Formula & Symmetry & Theory & Remark & Result \\
\hline
TiNbRu4Al2 & P4/mmm & DFT-PBEsol & - & density of states within about 0.2 eV of the Fermi level 0.622 states/eV per atom; shear modulus (Hill average) 111.1 GPa; Young's modulus (Hill average) 288.5 GPa; elastic constant C11 385.6 GPa; elastic constant C12 165.6 GPa; elastic constant C13 165.4 GPa \\
Ti$_{2}$NbN$_{3}$ & P-3m1 & DFT-PBE & doubtful: it includes the strain energy of another functional's geometry & formation energy -1.48 eV per atom \\